[vdW-DF2] Mg2Pd3Sb, (11-20)-oriented film, approximately 9 Å thick, indexed in the ordered unit cell, with Cd on the outermost Mg sites: work function φ = 4.70 eV
[vdW-DF2] Ti2Pt3Cu3 (R32): near-Fermi-level density of states (DOS, window half-width ≈ 0.4 eV) = 0.421 states/eV per atom
[r²SCAN] BaIrO4 (C2/c): net magnetization = 0.17 μB/atom
[r²SCAN] TaPtCuZn(110) (F-43m), film 8.7 angstroms in thickness: work function φ = 4.55 eV
[MACE-MPA-0 (machine-learned potential)] Hf5ZrCu10 (I4mm): Voigt–Reuss–Hill shear modulus = 40.26 GPa, E_VRH = 108.7 GPa, maximum zone-centre phonon frequency ω_max of the modelled cell = 171.5 cm^-1, mixing energy relative to Zr3Cu5 and Hf3Cu5 in the P4/mmm structure = -1.111 meV per atom, Poisson's ratio (Voigt–Reuss–Hill average) = 0.350, longitudinal wave velocity of the polycrystalline aggregate = 4.036 km s⁻¹
[BEEF-vdW] CePdIn4 (Cmcm), (110) surface, 4.4 Å film (remark: doubtful: differences from other cells or methods may come from unequal k-meshes, smearings or other settings): spin polarization P close to the Fermi level = 72.26 %
[r²SCAN] Ca4SeTe3 (Cmmm), I at the Se position (ISe), 1 in every 4 substituted: lattice parameter a = 8.899 Å, lattice parameter b = 12.59 Å, c-axis length = 4.454 Å, average bond length at the dopant site (6 nearest neighbors) = 3.299 Å, relative variation of the volume per atom = 1.060 %
[GGA-PBEsol] MgYNi2Ga2(11-20) (P-3m1), film 4.2 angstroms in thickness: surface energy per unit area = 1.40 J/m²
[r²SCAN] Ti3GeO8 (P2), neutral Ti monovacancy (VTi) (site 1 of 3), 24-atom supercell: calculated E_gap (HOMO-LUMO) = 0.514 eV
[r²SCAN] FeCo5Ga2 (I4/mmm), Li at the Ga position (LiGa), 1 in every 8 substituted: near-Fermi-level density of states (DOS, window half-width ≈ 0.4 eV) = 0.519 states/eV per atom, spin polarization P close to the Fermi level = -40.79 %, net spin magnetization integrated over the cell = 43.14 μB, highest spin magnetic moment among all atomic sites = 3.047 μB
[vdW-DF3-opt2] VMo3, (010)-oriented film, ~9 Å thick ({110} of the parent cubic lattice), outermost V replaced by Ti (remark: doubtful): near-Fermi-level density of states (DOS, window half-width ≈ 0.2 eV) = 0.924 states/eV per atom
[BEEF-vdW] WMo5N3 (P3m1), neutral antisite Mo on the W sublattice (MoW), 36-atom supercell: near-Fermi-level density of states (DOS, window half-width ≈ 0.4 eV) = 0.597 states/eV per atom
[PBEsol+DMFT] Zr2VN2 (C2/m): maximum dynamically screened moment of a d shell in the paramagnetic state = 0.240 μB, maximum equal-time d-shell moment = 1.788 μB, quasiparticle mass renormalization = 1.208
[r²SCAN] CsRbK2Pt2Te4 (C2) (remark: doubtful): electron band mass = 0.47 m₀
[GGA-PBEsol] CsCl-type MgTb(110), film 8.0 angstroms in thickness: near-Fermi-level density of states (DOS, window half-width ≈ 0.2 eV) = 4.328 states/eV per atom, spin polarization P close to the Fermi level = -73.79 %, highest spin magnetic moment among all atomic sites = 5.910 μB
[MS1] LaAu3As2 (P-1), (100) surface, 8.4 Å film: work function φ = 3.64 eV